Simulation summary

Task: estimate the PBEsol (partly with r2SCAN force constants) + T-matrix and Boltzmann transport result for a substitutional Rh dopant (Rh(Si)) in silicon (N_defect = 1e20 cm^-3, charge state +1, free-carrier scattering omitted) (remark: the same calculation in r2SCAN missed its lab check on dopants that give free carriers; from a small supercell, whose images affect the defect strongly).
Answer: lattice thermal conductivity at room temperature with defect scattering from the mass difference only 70.7 W/m·K and LTC at room temperature with the defect modelled solely by changes in interatomic force constants 96.5 W/m·K

Task: estimate the r2SCAN result for an Al-for-N substitution (Al(N)) in hexagonal tantalum nitride [P-6m2, hexagonal] (rich limits from the elemental reference phases or the onset of spontaneous vacancy formation, neglecting secondary compound phases) (remark: not checked against measurements; may not be converged with the cell's size).
Answer: defect formation energy of dissolved Al, Ta-rich chemical potentials, bulk Al reference 7.26 eV and defect formation energy of dissolved Al, N-rich chemical potentials, bulk Al reference 9.92 eV

Q: What does r2SCAN give for an O atom (bonded to 2 In and 2 Ga; 3.52 Å from the defect) at interstitial H (charge +1; as a hydroxyl; nearest metals Ga at 2.4 Å, Ga at 2.5 Å, Ga at 2.6 Å, Ga at 2.6 Å and In at 2.7 Å) in amorphous In-Ga-Zn oxide (In:Ga:Zn = 1:4:1) (remark: not checked against measurements; a learned potential made the glass; without the cell's charged background, about 0.2 eV higher per unit of positive charge; with the core hole its sign may differ)?
A: The O 1s binding energy shift in the initial-state approximation, relative to the O mean in the pristine film is -0.03 eV and the O 1s binding energy shift without final-state effects, relative to the same atom in the absence of the defect is 0.10 eV.

Q: What does rev-vdW-DF2 give for interstitial N at the coincidence interface of C54 TiSi2(001) with two sheets of graphene (one solute atom per 0.59 nm², matched at 1:4 surface cells, rotated by 0.1°, graphene strained by -2.8% and -3.4%, with a the shortest axis and c the longest) (remark: the same calculation in r2SCAN missed its lab check; an idealized interface, with no sites tried inside the graphene)?
A: The Rice-Wang strengthening energy η per solute atom (η < 0 for embrittlement, solute on the graphene side after separation) is 5.57 eV.

Q: What does transition-state theory on optB88-vdW//r2SCAN+rVV10 give for the reaction Si-H* + SiMe3(NMe2) → Si-SiMe3* + HNMe2 (SiMe3(NMe2) = (dimethylamino)trimethylsilane) on 4H-SiC(0001), with one H on each top Si atom (0.98 nm² cell, gas at 10 Pa) (remark: not checked against measurements; on the hexagonally stacked one of this polytype's two terraces)?
A: The decadic logarithm of the rate constant for release of the gaseous product from the surface in s⁻¹ at 250 °C is 12.7.

Q: What does LAK on r2SCAN geometries give for a Ga atom (bonded to 4 O; to 5 O without the defect; 3.14 Å from the defect) at an O vacancy holding one H (charge -1; as H on metal; the missing O was bonded to 1 In and 2 Zn; nearest metals Zn at 1.2 Å, In at 1.9 Å, Zn at 2.1 Å, Ga at 3.1 Å and Zn at 3.7 Å) in low-density amorphous InGaZnO4 (5.53 g/cm³) (remark: such values missed their lab check; a learned potential made the glass; metals trap two of the electrons, and in HSE06 such forms are almost never as stable as charge +1; includes a lasting rearrangement of the glass)?
A: The quadrupole interaction constant C_Q of the ⁷¹Ga nucleus is -10.2 MHz.

Task: estimate the r2SCAN result for polar Pca2₁ ZrO2 containing Tb on 6.25% of cation sites together with compensating O-site vacancies on 1.56% of O sites (cell and ions relaxed to zero stress, single Zr30Tb2O63 SQS cell) (remark: not checked against measurements).
Answer: lattice constant a 5.291 Å, lattice constant b 5.097 Å and unit-cell edge c 5.135 Å

Task: estimate the RPBE ΔSCF on r2SCAN+rVV10 geometries result for an F atom (bonded to Ti of the surface) of reacted ClF3 (split into Cl (on Ti), 2 × F (on Ti) and HF (with H from the slab, with no bond to the surface)) on (111) face of TiN with a full O adlayer, one-third H-capped, occupying the positions of the missing next N layer (θ = 1.08 nm⁻²) (remark: not checked against measurements; an idealized termination; other products may be lower).
Answer: F 1s XPS chemical shift (work function of the adsorbate-free surface added) from the average of the chemically distinct F atoms bonded to Cl in gas-phase ClF3 -5.87 eV

Q: What does r2SCAN+rVV10 give for FE PbTiO3 (tetragonal, P4mm, (001) orientation) contacted on both sides by VN(001) electrodes shorted together (17 cation planes thick, ending in TiO2, rock-salt VN strained to fit the film, abrupt single-domain model) (remark: not checked against measurements)?
A: The minor principal strain imposed on the electrode to fit the film (positive in tension) is -5.3 % and the first principal strain ε_1 of the electrode lattice-matched to the film (tension positive) is -5.3 %.

Task: estimate the B2GP-PLYP-D3(BJ)//ωB97X-D3(BJ) result for the gas-phase dissociative electron attachment e⁻ + BMe2(NCO) → BMe(NCO)⁻ + CH3 (remark: not checked against measurements).
Answer: thermochemical threshold at 0 K 3.80 eV

Q: What does HSE06 on r2SCAN geometries give for an O atom (bonded to 4 Zn; 3.03 Å from the defect) at interstitial H (charge -1; as H on metal; nearest metals Zn at 1.6 Å, Zn at 1.9 Å, Ga at 2.2 Å, Ga at 3.0 Å and Ga at 3.1 Å) in gallium zinc oxide (amorphous, 1 Ga per 1 Zn) (remark: such values missed their lab check; a learned potential made the glass; usually not the lowest form at this charge)?
A: The nuclear quadrupole coupling constant C_Q of ¹⁷O is 2.27 MHz.

Q: What does LDA give for wurtzite ZnO with Ge on 4.17% of the cation sites and compensating vacancies on 4.17% of the cation sites (stress-free, one quasi-random Zn44Ge2O48 cell, single domain) (remark: the same calculation in r2SCAN+rVV10 missed its lab check)?
A: The piezoelectric coefficient d33 is 12.8 pm/V, the piezoelectric coefficient d31 is -6.5 pm/V, the piezoelectric coefficient d15 is -14.0 pm/V and the d33,f piezo coefficient of a clamped thin film (c-axis direction) is 6.33 pm/V.

Q: What does r2SCAN with semicore states give for a Ga atom (bonded to 4 O at 1.81 to 1.92 Å) in amorphous In-Ga oxide (In:Ga = 1:1) (defect-free, quenched sample 4) (remark: such values missed their lab check; a learned potential made the glass)?
A: The quadrupole interaction constant C_Q of the ⁷¹Ga nucleus is 23.0 MHz.

Q: What does transition-state theory with Eckart tunneling on ωB97M-V//ωB97X-D3(BJ) give for the gas-phase abstraction Rh(cod)Cp + H → Rh(cyclo[CH2CH2CHCHCH2CHCHCH])Cp + H2 (cod: 1,5-cyclooctadiene) (remark: not checked against measurements)?
A: The log10 of the high-pressure-limit rate constant (cm³ molecule⁻¹ s⁻¹) at 100 °C is -13.0, the log10 of the high-pressure-limit rate constant (cm³ molecule⁻¹ s⁻¹) at 200 °C is -12.5, the log10 of the high-pressure-limit rate constant (cm³ molecule⁻¹ s⁻¹) at 300 °C is -12.2 and the log10 of the high-pressure-limit rate constant (cm³ molecule⁻¹ s⁻¹) at 400 °C is -11.9.

Task: estimate the optB88-vdW//rev-vdW-DF2 result for atomic Zn adlayer on Rh(111) (simulation cell of 1.01 nm² in the surface plane) (remark: not checked against measurements).
Answer: average chemisorption or physisorption energy per adsorbate at 1.0 per nm², negative if bound -1.65 eV, average chemisorption or physisorption energy per adsorbate at 15.9 per nm², negative if bound -1.86 eV and average chemisorption or physisorption energy per adsorbate at 18.9 per nm², negative if bound -1.55 eV

Task: estimate the optB88-vdW//rev-vdW-DF2 result for the reaction Cu(CH3CH(CH2)NC(CH3)NCH(CH3)CH3)* → Cu* + CH3CH(CH2)NC(CH3)NCH(CH3)CH3* on Al-terminated θ-CuAl2(001) (remark: the same calculation in rev-vdW-DF2 missed its lab check; the saddle has no imaginary mode on a rigid slab; the surface itself rearranges).
Answer: energy barrier for the surface reaction from the adsorbed initial state 0.60 eV

Q: What does PBEsol give for 1L CuInP2S6 (CuInP2S6 structure type) (strain: +4% biaxial, structure: nonpolar, lattice: as in the polar phase) (remark: not checked against measurements)?
A: The total-energy difference E_tot − E_tot(polar) is 354.17 meV per 10-atom cell.

Task: estimate the PBEsol result for TiO2 in the rutile structure with Al on 2 of the Ti sites and 1 O site left vacant in 8 formula units (coherent (001) epitaxy on RuO2, most stable of the configurations tested, Cm, axes in the ideal rutile setting with a ≤ b) (remark: not checked against measurements; undoped rutile TiO2 comes out much too soft; includes local shifts around the defects).
Answer: average a-axis polar displacement of titanium atoms 0.035 Å, mean Ti polar displacement ⟨u_b⟩ 0.035 Å, average polar displacement of Ti along c 0.048 Å and ionic polarization calculated from formal charges 12.4 μC cm⁻²

Task: estimate the ωB97X-D3(BJ) result for gaseous Mg(thd)2⁺ (doublet, cation of: bis(2,2,6,6-tetramethyl-3,5-heptanedionato)magnesium).
Answer: shortest center-to-ligand Mg-O distance 1.895 Å, longest Mg–O distance from the central atom to a ligand 2.015 Å, minimum O-Mg-O angle 86 ° and maximum O–Mg–O valence angle 120 °

Q: What does transition-state theory on r2SCAN+rVV10 with PBEsol's prefactor give for an adsorbed Ni monomer on two Ni monolayers grown pseudomorphically on Cu(111) (remark: not checked against measurements; the added element's arrangement is assumed)?
A: The single-path hopping rate in the most favorable direction at 25 °C is 9.2e+10 s⁻¹.

Task: estimate the r2SCAN-D4//ωB97X-D3(BJ) result for the gas-phase reaction MoO2Br2 + B(OH)(OSiH3)2 → MoO2(OB(OSiH3)2)Br + HBr (second reactant: a molecular model of boron's hydroxyl; surface modeled: silica) (remark: not checked against measurements; another of the model's groups binds in the highest saddle, which may lie too low).
Answer: enthalpy of the singlet transition state relative to the separated reactants at 298 K 46.0 kJ/mol

Task: estimate the CCSD(T)//ωB97X-D3(BJ) result for the gas-phase ion-pair formation e⁻ + AlH(SiMe3) → AlH⁻ + SiMe3⁺ + e⁻ (remark: not checked against measurements).
Answer: thermochemical threshold at 0 K 7.55 eV

Q: What does rev-vdW-DF2 give for splitting of CHCCHC(C)CHC* into co-products CCHC(C)CHC* and CH* on the (10-11) face of ruthenium (remark: this method missed its lab check)?
A: The energy barrier for the surface reaction from the adsorbed initial state is 0.63 eV.

Q: What does r2SCAN+rVV10 give for trimethylgallium adsorbed on a full inhibitor layer of aniline (bound by aniline → C6H6N* + ½ H2; 2.6 per nm²), less one molecule per cell, on bare Mo(110) slab (lateral cell area: 1.54 nm²)?
A: The d(Ga_ads–Mo_surf), shortest is 2.70 Å, the height of the precursor Ga atom above the topmost heavy atom of the undisturbed layer is -0.1 Å and the sum of the Bader net atomic charges over the adsorbed molecule is -0.69 e.

Task: estimate the HSE06 on r2SCAN+rVV10 geometries result for monoclinic (P21/c) ZrO2 with Ce on 6.25% of the cation sites (clamped to the polar phase's (001) plane at +3% biaxial strain, in its own lowest orientation, one quasi-random Zr30Ce2O64 cell) (remark: not checked against measurements).
Answer: theoretical energy band gap (counting any defect levels) 4.06 eV

Q: What does HSE06 on r2SCAN geometries give for an In atom (bonded to 5 O at 2.03 to 2.19 Å) in amorphous 2:1:3 indium-gallium-zinc oxide (defect-free quenched configuration #2) (remark: such values missed their lab check, which had only other elements; a learned potential made the glass)?
A: The C_Q (e²qQ/h) of ¹¹⁵In is -346 MHz.

Q: What does r2SCAN give for Cu substituting for Al at the coincidence interface of Al-terminated θ-CuAl2(001) with O-terminated α-quartz SiO2(0001) (antisite on the Al sublattice at 3.1 Å from the interfacial plane, 1.08 nm² per antisite, 3:5 supercell matching, rotation 15°, in-plane strain in SiO2 of 3.5% and -0.4%) (remark: not checked against measurements; an idealized interface, with no sites tried inside the SiO2; the partner has distorted; a lower structure may exist; the antisite atom relaxes over 1 Å off that site)?
A: The energy of the segregated solute minus that of the solute on a substitutional site in bulk CuAl2 is -0.16 eV.

Task: estimate the PBE0-D3(BJ) on r2SCAN+rVV10 geometries result for one NO molecule in a-SiC:H with 42 at.% H (modeled as Si40C44H60) (most stable site in a single supercell, center 2.11 Å from the nearest unperturbed host atom, shortest guest–host distance d(N–H) = 1.88 Å) (remark: not checked against measurements; the glass is a bond-switching model; the search can miss sites where the gas takes an electron or reacts).
Answer: solution energy E_sol (gas-phase reference, negative = bound) -0.09 eV

Task: estimate the harmonic transition-state theory on RPBE//rev-vdW-DF2 result for CHCHCHCHCCHC* + O* → CCHCHCHCCHC* + OH* on Ir(111).
Answer: lg(k_f/s⁻¹) at 200 °C, site-normalised, unit coverages -1.4, lg(k_f/s⁻¹) at 300 °C, site-normalised, unit coverages 1.2, lg(k_f/s⁻¹) at 400 °C, site-normalised, unit coverages 3.1 and log10 k_b (s⁻¹ per site, unit coverages) at 300 °C 1.9

Task: estimate the r2SCAN result for In on Mg's site in rutile MgF2 [P42/mnm].
Answer: nearest-neighbour distance d_NN of In (neighbour: F), charge +1 2.06 Å, displacement of In from the lattice site in charge state +1 0.00 Å, nearest-neighbour distance d_NN of In (neighbour: F), charge -1 2.34 Å and displacement of In from the lattice site in charge state -1 0.37 Å

Q: What does r2SCAN-D4//ωB97X-D3(BJ) give for the gas-phase dissociation Ru(MeCp)H → RuH + MeCp (remark: not checked against measurements)?
A: The BDE(0 K) is 3.65 eV.

Task: estimate the PBEsol on HSE06 geometries result for the H–Al complex (H(i)–Al(Si)) in sinoite (disilicon dinitride oxide) (charge +1, spin 1/2, about C1 symmetry, nucleus: Si with 1 O at 1.60 Å and 3 N at 1.70 to 1.77 Å, 1.77 Å from the atom with the most spin) (remark: the isotropic part lacks core polarization).
Answer: isotropic part of the ²⁹Si hyperfine tensor 14.1 MHz and ²⁹Si dipolar hyperfine coupling T (A∥ = a_iso + 2T) -0.14 MHz